[DFT-r2SCAN] Hf15Re9Ir8 (space group F-43m): bulk modulus B = 229 GPa
[DFT-HSE06] AlSi23C23N (space group Cm): calculated E_gap = 2.65 eV
[DFT-r2SCAN] Fe2AsSe3 (space group P21/c): volume = 16.3 Å^3/atom
[r2SCAN+U] La3Bi5O12 (space group P-1): formation energy = -2.28 eV per atom